Simulation summary

Compound	Space group	Theory	Result
Cs3AgTe	P63/m	r2SCAN	lattice parameter a 10.05 angstrom; unit cell dimension c 5.619 angstrom; mass per unit volume 4.282 g cm⁻³; mean nearest-neighbor separation 3.447 angstrom; min. Cs–1NN distance 3.504 angstrom; distance from cesium to the furthest atom in its first coordination sphere 3.936 angstrom
SnGeSiN4	Imma	PBEsol	formation energy from the elements -0.2 eV/atom
LaPdYZn	Amm2	r2SCAN	intrinsic resistivity at 300 K 82 μΩ·cm
Cu2SnS3	Cc	PET-MAD-S 1.6 (machine-learned potential)	lowest Γ-point phonon frequency excluding acoustic modes (imaginary reported as negative) 53.99 cm⁻¹